1. trigonal CaScCu2Pb2 in P-3m1, (0001) biaxial strain, ε = +1.5%: r2SCAN (remark: doubtful) E_strained − E_unstrained 3.680 meV/atom
2. rhombohedral MgSe2 in R-3m, (0001) biaxial strain, ε = +3.6%: PET-OMat-S (machine-learned potential) E_strained − E_unstrained 15.55 meV/atom, direction-averaged in-plane stress σip (positive for tension) 2.579 GPa
3. orthorhombic RhCu5 in Cmmm, sheared by +3.6% between the [100] and [001] axes: PET-MAD-S 1.6 (machine-learned potential) E_strained − E_unstrained 4.423 meV/atom, shear stress τ 3.377 GPa
4. 3R-WS2 in R3m, +6.75% shear strain between [11-20] and [0001]: r²SCAN+D3(BJ) E_strained − E_unstrained 4.083 meV/atom, shear stress τ 1.045 GPa
5. TaNbPt2Pd8 in C2/m, +4.5% uniaxial strain along [100], other dimensions held: CHGNet 0.3.0 (machine-learned potential) E_strained − E_unstrained 17.15 meV/atom, tension-positive uniaxial stress 7.136 GPa
6. cubic Ti2WNi in Fm-3m, +1.5% [001] uniaxial strain: MACE-MPA-0 (machine-learned potential) E_strained − E_unstrained 1.667 meV/atom, tension-positive uniaxial stress 2.385 GPa
7. ilmenite LiNbO3, (11-20) biaxial strain, ε = -2%: CHGNet 0.3.0 (machine-learned potential) E_strained − E_unstrained 2.959 meV/atom, direction-averaged in-plane stress σip (positive for tension) -2.098 GPa
8. periclase (MgO), +1.5% [111] uniaxial strain: rSCAN E_strained − E_unstrained 2.264 meV/atom, tension-positive uniaxial stress 5.329 GPa
9. trigonal In2Ga2STe3 in P3m1, (0001) in-plane biaxial strain of +3%, no out-of-plane cell relaxation: rVV10 E_strained − E_unstrained 13.25 meV/atom, direction-averaged in-plane stress σip (positive for tension) 2.067 GPa
10. orthorhombic MgZnO2 in Pmmn, (100) biaxial strain, ε = +2%: rigid-ion Morse (force field) E_strained − E_unstrained 8.030 meV/atom, direction-averaged in-plane stress σip (positive for tension) 6.729 GPa
11. trigonal Sc3In2GaN6 in P3m1, sheared by +1.12% between the [1-100] and [0001] axes: PBEsol E_strained − E_unstrained 0.276 meV/atom, shear stress τ 0.561 GPa
12. trigonal InGa2TeSe2 in P3m1, (0001) in-plane biaxial strain of +3.6%, no out-of-plane cell relaxation: rVV10 E_strained − E_unstrained 19.25 meV/atom, direction-averaged in-plane stress σip (positive for tension) 2.699 GPa
13. full-Heusler NbFe2Al, (110) biaxial strain, ε = -2%: vdW-DF E_strained − E_unstrained 14.67 meV/atom, direction-averaged in-plane stress σip (positive for tension) -8.956 GPa
14. tetragonal Zn2SnGeN4 in I-4, +1% strain along [001], no Poisson relaxation: r2SCAN E_strained − E_unstrained 0.921 meV/atom, tension-positive uniaxial stress 2.373 GPa
15. α-SrSiO3 in C2/c, (001) biaxial strain, ε = +3.6%: MACE-MPA-0 (machine-learned potential) E_strained − E_unstrained 12.29 meV/atom, direction-averaged in-plane stress σip (positive for tension) 3.335 GPa
16. Pt7Ni in Fm-3m, +1% biaxial strain in the (001) plane: MACE-MPA-0 (machine-learned potential) E_strained − E_unstrained 1.876 meV/atom, direction-averaged in-plane stress σip (positive for tension) 1.905 GPa